Calculated properties

| formula | space group | case | functional | remark | result |
|---|---|---|---|---|---|
| CrNiB3 (chromium nickel boride) | Cmcm | (131)-oriented surface | r2SCAN meta-GGA | - | work function φ 5.02 eV |
| CaTa2O4 | P-6m2 | - | r2SCAN meta-GGA | - | magnetic moment 0.00 μB/atom |
| scheelite-type NaBiMo2O8 | I-4 | - | G0W0 from r2SCAN (with r2SCAN's spin-orbit coupling added) | - | calculated Eg^dir (G0W0+SOC) 4.32 eV; lowest direct bandgap relative to the fundamental bandgap (one-shot GW with spin-orbit interaction) 0.51 eV |
| 6H-perovskite Ba3TiIr2O9 | - | - | HSE06 hybrid DFT | - | calculated band-gap energy 0.00 eV |
| LaV3O9 | C2221 | - | HSE06 hybrid DFT | - | calculated band-gap energy 4.14 eV |
| AcNi2As2 (actinium nickel arsenide) | Imm2 | (201)-oriented surface, ISPIN = 1 | r2SCAN meta-GGA | - | surface energy per unit area 0.95 J m-2 |
| CuScTi2S6 (copper scandium titanium sulfide) | I4_1/amd | - | PET-MAD corrected by r2SCAN, by classical dynamics | an upper limit | log Cu tracer diffusivity (or upper bound) in the defect-free crystal at 600 K -7.96 log₁₀ of cm²/s |
| ordered AgGaTe0.5Se1.5 | C2 | - | r2SCAN+rVV10 | - | modulus of rigidity (G) 16 GPa; E 43 GPa |
| Ca4(CN2)N2 | P-1 | - | HSE06 hybrid DFT | - | calculated band-gap energy 2.75 eV |
| Sr4Al5SiAsO12 | I-4 | - | HSE06 hybrid DFT | - | calculated direct band gap 2.25 eV; calculated Eg^SOC 2.19 eV |
| Sc2Hf3Co3Cu2Ge2Sb3 | R3m | - | r2SCANh | - | enthalpy of formation -0.64 eV/atom |
| Mg4Zn3O7 | I4/mmm | - | r2SCAN meta-GGA | - | incompressibility 178 GPa |
| Ca3Zn3Al10Te20 | P1 | - | r2SCAN meta-GGA | - | atomic volume 31.5 Å3/atom |
| Y5Ge4Se14 | P-1 | - | r2SCAN+rVV10 | - | enthalpy of formation -1.25 eV/atom |
| RbInSbTe | P-1 | - | r2SCAN+rVV10 | - | ρ_calc 4.84 g/cm3; energy of cohesion 2.83 eV/atom |
| ordered Mg0.5Cd0.5BeTe2 | I-42m | - | HSE06 with spin-orbit coupling where it matters, averaged at 300 K, over all directions | - | average effective mass of holes with the HSE06 hybrid functional 0.41 m_e |
| AcWO4Cl | C2/m | F_O | the study of a defect in HSE06 (on r2SCAN's structures) | - | HSE06 donor transition level of the dopant below the conduction-band minimum 1.70 eV; HSE06 defect acceptor level above the VBM 4.02 eV; deepest defect energy level above the VBM or below the CBM, whichever is closer (DFT-HSE06) 1.70 eV |
| Fe2CoPd2 | I4/mmm | - | r2SCAN meta-GGA | - | ρ_calc 9.68 g/cm3; decomposition energy (negative if stable) 34 meV/atom; energy of cohesion 4.59 eV/atom; total density of states (TDOS) at EF 0.56 per eV per atom |
| Zr11Ge5O32 | P-4 | - | r2SCAN meta-GGA | - | incompressibility 217 GPa |
| delafossite CuCoO2 | R-3m | (01-12) surface, no spin | r2SCAN meta-GGA | - | surface energy per unit area 1.30 J m-2 |
| calcium thioaluminate | R-3m | - | rev-vdW-DF2 | - | ρ_calc 2.37 g/cm3; decomposition energy (negative if stable) 109 meV/atom |
| CoNi2Bi2S2 | C2/m | (001) surface | r2SCAN meta-GGA | on (001), next to Co and Ni | EFS(H2 dissociation, adjacent fragments, r²SCAN) 0.92 eV |
| Ca5Mn2N6 (calcium manganese nitride) | Pm | He_i | r2SCAN meta-GGA | - | binding energy of a single interstitial He atom -0.23 eV; ΔV on adding one He atom 1.6 Å^3; M_tot(host cell + one He atom) − M_tot(host cell) 0.00 Bohr magnetons |
| V-Mn-Al compound V8MnAl | P4/m | - | r2SCAN meta-GGA | - | incompressibility 134 GPa |